Calculated properties

formula  symmetry  case  functional  remark  result
zinc-blende GaP  F-43m  vacancy of Ga next to interstitial H, charge -2, atom: P with 1 H at 1.42 Å and 3 Ga at 2.36 Å, 1.4 Å from the defect  PBEsol ΔSCF on r2SCAN geometries  such values missed their lab check, which had only other elements; one k-point can split like atoms by about 0.3 eV  core-level P 2p binding-energy shift (relative to the perfect crystal) -0.19 eV
indium phosphide InP  -  Si_In-O_P pair, charge +2, atom: P with 1 Si at 2.30 Å and 3 In at 2.60 to 2.61 Å, 2.3 Å from the defect  r2SCAN ΔSCF  such values missed their lab check, which had only other elements; one k-point can split like atoms by about 0.3 eV  core-level P 2p binding-energy shift (relative to the perfect crystal) 0.74 eV; initial-state part of the P 2p shift (relative to the perfect crystal) 0.67 eV; final-state (screening) part of the P 2p shift (relative to the perfect crystal) 0.07 eV